First-principles data

At the revPBE level, a neutral V_Ge center in GeSiO4 (space group #65) (24-atom cell, μi = μi(pure element)) (remark: doubtful: it includes the strain energy of another functional's geometry) shows a defect formation energy of 9.11 eV.
At the optB88-vdW level, a neutral H interstitial in WMo3S7Te (space group P3m1) (36-atom cell, from the pure elements) (remark: doubtful: it includes the strain energy of another functional's geometry) shows a defect formation energy of 0.66 eV.
At the PET-MAD-S 1.6 (machine-learned potential) level, YScAlInN4 (space group #25) (remark: doubtful: the cell and its end members may not have kept one structure) shows an energy of mixing from YScIn2N4 and YScAl2N4 in the Pmm2 structure of 86.54 meV/atom.
According to PET-OMat-S (machine-learned potential), a neutral V_Te center in BaPd2CTe (space group #25) (30-atom cell, μi = μi(pure element)) has a defect formation energy of 0.49 eV.
According to LDA, a (10-10)-oriented 2H-ZnS surface (9.8 Å thick film) has an ionization energy of 5.94 eV. Measurements on ZnS (phase not stated) find an ionisation energy of 7.5 eV.
At the PBEsol level, an isolated sheet of WMo2S6 (space group #8) (1-layer slab) shows an electron affinity of 4.26 eV.
At the PBEsol level, Ti2CN (space group #59) shows a density of states within about 0.2 eV of the Fermi level of 0.283 states/eV per atom.
According to PBE+D3, a (010)-oriented orthorhombic BiF3 surface (7.2 Å thick film) (remark: doubtful: it includes the strain energy of another functional's geometry) has a surface energy of 0.51 J/m2.
At the PBEsol+D3 level, the (11-20) surface of Ga2AlP2As (space group P3m1) (5.9 Å film) shows an ionization energy of 5.35 eV.
At the PBEsol level, YInZn2Si2N6 (space group #1) shows an energy of mixing from YZnSiN3 and InZnSiN3 in the Cc structure of 3.594 meV/atom.
According to r²SCAN, a Ge_Al center in wurtzite AlAs (on 1 of 18 sublattice sites) (remark: doubtful) has a net spin moment of the cell of 0.497 μB and a largest spin moment on one atom of 0.063 μB.
According to rev-vdW-DF2, W2MoS3Se3 (space group #8) has a calculated smallest direct gap of 1.400 eV.
At the HSE06 level, a N_S center in Sn2SSe3 (space group #156) (on 1 of 4 sublattice sites) shows a calculated gap between filled and empty levels of 0.366 eV, a net spin moment of the cell of 1 μB and a largest spin moment on one atom of 0.535 μB.
At the PBEsol level, HfTi4N5 (space group #166) shows a density of states within about 0.4 eV of the Fermi level of 0.394 states/eV per atom.
According to PBE+D3(BJ), N substituting for S (site 3 of 3) in TaWS3Te (space group P3m1) (8.33% N) has a density of states within about 0.4 eV of the Fermi level of 0.403 states/eV per atom.
At the SevenNet-l3i5 (machine-learned potential) level, TiSiO4 (space group #31) shows a shear modulus (Hill average) of 129.9 GPa, a Young's modulus (Hill average) of 326.3 GPa, a Poisson's ratio (Hill average) of 0.256, a longitudinal speed of sound in a polycrystal of 9.776 km/s, a transverse speed of sound in a polycrystal of 5.600 km/s and an elastic Debye temperature of 879.2 K.